DFT results

O interstitial defect in amorphous InGaZnO4, cooling rate = 270 K/ps, at a site where it rests at charge 0 as a peroxide ion, with O bonded to Ga at 2.10 Å, In at 2.19 Å, Ga at 2.28 Å, and O bonded to In at 2.22 Å, In at 2.24 Å
functional: HSE06 (relaxed in HSE06)
remark: a learned potential made the glass; not checked against measurements, and a related check on crystals missed; the RPA puts such levels lower in energy; one site in one model; includes a lasting rearrangement of the glass
transition level below conduction band (0/-2): 1.18 eV